Ba4TeSe3S4 in #8 was studied in HSE06+D3, where its alloy formation enthalpy from the Cmcm parent compounds BaSeS and BaTeS equals 1.299 meV atom⁻¹. Within rev-vdW-DF2, Ba4Te3SeS4 in #8 (remark: doubtful: the cell and its end members may not have kept one structure) is found to have an alloy formation enthalpy from the Cmcm parent compounds BaSeS and BaTeS of 4.596 meV atom⁻¹.